At the r2SCAN on HSE06 geometries level, Pd on Si's site in zinc-blende SiGe (space group F-43m) (an ordered alloy, charge -1, spin 1/2, about C1 symmetry, nucleus: Ge with 3 Si at 2.36 to 2.40 Å and 1 Pd at 2.39 Å, 2.39 Å from the atom with the most spin) (remark: not the lowest state that a search found; the ground state is unsure; sensitive to the k-mesh; rough, as it's sensitive to the k-mesh; the isotropic part lacks core polarization) shows an a_iso(⁷³Ge) of -24.9 MHz and a uniaxial part (A∥ − A_iso)/2 of the Ge-73 hyperfine tensor of -4.36 MHz.
At the DD-PBE0 on HSE06 geometries level, Y on Ge's site in rutile GeO2 (space group P42/mnm) (charge 0, spin 1/2, about Cs symmetry, nucleus: Ge with 6 O at 1.87 to 1.92 Å, 3.22 Å from the atom with the most spin) (remark: the isotropic part lacks core polarization) shows an a_iso(⁷³Ge) of 1.26 MHz and a uniaxial part (A∥ − A_iso)/2 of the Ge-73 hyperfine tensor of -0.06 MHz.